## MgZr8 (space group P6/mmm)
r²SCAN+SOC results
N(E) within ~0.2 eV of E$_{F}$: 0.840 states/eV per atom

## ZrSnSe$_{4}$ (space group Imm2)
r²SCAN+rVV10 results
cell length a: 3.804 Å
b lattice parameter: 5.617 Å
c-axis lattice parameter: 14.91 Å
mass density: 5.480 g cm⁻³
mean nearest-neighbor separation: 2.594 Å

## Hf$_{3}$TiSe$_{8}$ (space group R$\bar{3}$m), using the Hf$_{3}$TiS$_{8}$ cell parameters
HSE06+D3(BJ) results
theoretical energy band gap: 0.00 eV

## Ir$_{3}$Pt$_{2}$Ag (space group Cm)
SevenNet-0 (machine-learned potential) results
remark: without LO-TO splitting
maximum zone-center phonon frequency (no LO-TO splitting): 169 cm^-1